DFT results

rock-salt AgBr (space group Fm-3m) was studied in MACE-MPA-0 (machine-learned potential), where its incompressibility equals 42 GPa. Experiment gives it a bulk modulus of 40.5 GPa.
Within DFT-LDA, monoclinic TaMo3CN (space group Cm, monoclinic) (under biaxial strain of +2.25% in the (001) plane) is found to have a DOS within ~0.2 eV of E_F of 0.630 states/eV per atom.
tetragonal SnZnTe2 (space group I4/mcm, tetragonal) was studied in PET-OMAD-S (machine-learned potential), where its volume equals 25.7 Å^3/atom.
monoclinic Au2CuSn3 (space group Cm, monoclinic) (-3% biaxial strain in (010), no Poisson relaxation) was studied in PET-OMat-S (machine-learned potential), where its ΔE vs. the undeformed cell equals 23.66 meV per atom and its mean in-plane stress (negative in compression) equals -6.022 GPa.